Computed values

When merenskyite (palladium ditelluride) ((0001)-plane biaxial strain: +3.6%, cell clamped out of plane) is calculated with PBEsol, the average DOS within approximately ±0.2 eV of the Fermi level is 0.480 states/eV per atom, the Fermi velocity averaged over the Fermi surface is 6.181 10⁵ m/s, the energy relative to the unstrained structure is 31.89 meV/atom and the average in-plane stress (tensile positive) is 5.520 GPa. When orthorhombic ordered Ge0.25Si0.75O2 (space group Cmmm, orthorhombic) (+3% biaxial strain parallel to (001)) is calculated with PBEsol, the hole effective mass mh* harmonically averaged over directions is 1.361 m0 and the average in-plane stress (tensile positive) is 11.62 GPa. We ran r²SCAN+D3(BJ) on monoclinic copper diselenite (space group C2/c, monoclinic) ((010)-plane biaxial strain: +1.5%, cell clamped out of plane) (remark: not the ground state) and found that its avg. NN distance rNN is 1.732 angstrom, its shortest Se–neighbor distance in the first coordination shell is 1.676 angstrom and its distance from Se to its farthest first-shell neighbor is 1.840 angstrom. We ran PBE on rhombohedral TaSi4C5 (space group R3m, rhombohedral) and found that its heat of formation is -0.12 eV per atom.